Within HSE06 ΔSCF on r²SCAN+rVV10 geometries, an N atom (in C8H21HfN2O; bonded to 2 C and Hf, and to Hf of the surface) of the adsorbed product of the step O-Hf(NEt2)3* + H2O → O-Hf(NEt2)2(OH)* + HNEt2 (earlier: Hf(NEt2)4 binds at O-H and loses NEt2 as HNEt2) on monoclinic HfO₂(-111) hydroxylated to 2.3 bridged and 2.3 terminal OH groups/nm² (coverage 0.76 per nm²) (remark: its lab check passed, but had no case like this; the product may have lower forms) is found to have a core-level N 1s binding energy (from the vacuum level of the adsorbate-free surface, calibrated to one measured line) of 403.13 eV.
Within ωB97X-D3(BJ), the transition state of the gas-phase reaction Hf(CH3)2Cp2 + Si(OH)(CH3)(OSiH3)2 → Hf(OSi(CH3)(OSiH3)2)(CH3)Cp2 + CH4 (singlet path; second reactant: a molecular model of a silanol beside a methyl; surface modeled: a low-k organosilicate) is found to have a Hf-C distance (breaking bond) of 2.52 Å, a Hf-C Mayer bond order (breaking bond) of 0.72, a H-O distance (breaking bond) of 1.06 Å, a H-O Mayer bond order (breaking bond) of 0.58, a Hf-O distance (forming bond) of 2.30 Å and a Hf-O Mayer bond order (forming bond) of 0.38.